{"formula": "Ta8V", "sg": "I4/mmm", "case": "(110) surface, 13.8 Å film", "xc": "optB88-vdW", "mean density of states in a window of roughly ±0.2 eV centred on EF [states/eV per atom]": 1.301}
{"formula": "SrZn2F6", "sg": "P-31m", "case": "neutral F vacancy, 27-atom cell", "xc": "DFT (r2SCAN)", "calculated largest energy gap near the Fermi level [eV]": 3.045, "calculated energy gap between occupied and unoccupied states [eV]": 0.713}
{"formula": "S₃Sc₂", "sg": "Fddd, No. 70", "case": "(010)-oriented surface, 5.1 Å thick layer", "experimental value": "bulk S3Sc2 (Fddd): band gap 2.8 eV", "xc": "DFT (r2SCAN)", "calculated direct band gap [eV]": 2.045}
{"formula": "MgO₆Pt₃", "sg": "Cmmm, No. 65", "case": "Sc substituting for Mg (ScMg), 1/4 substitution", "xc": "DFT-LDA", "remark": "doubtful: the moment doesn't fit the electron count, so bands are partly filled on this k-mesh", "net spin magnetic moment per cell [Bohr magnetons]": 0.766, "maximum spin magnetic moment on a single atom [Bohr magnetons]": 0.049}